First-principles data

- MgZnSe2 [R-3m]: DFT-PBE mean atomic volume 20 Å3/atom
- Hf3Ge3N8 [R3]: DFT-PBEsol mean atomic volume 13 Å3/atom
- PbSi3Ge4 [Cm, #8]: DFT-r2SCAN mean atomic volume 23 Å3/atom
- Zr2HfO6 [P-3m1, #164]: SevenNet-0 (machine-learned potential) mean atomic volume 11 Å3/atom
- BaSr2Ru3O9 [P4/mmm]: DFT-PBEsol mean atomic volume 12 Å3/atom
- beta-indium monoselenide [P63/mmc, #194]: DFT (LDA) mean atomic volume 28 Å3/atom
- KMgLaMoO6 [F-43m, #216]: vdW-DF-cx mean atomic volume 12 Å3/atom
- Pb2HfTiO6 [P4/mmm, #123], pressure: 5 GPa: DFT-r2SCAN mean atomic volume 13 Å3/atom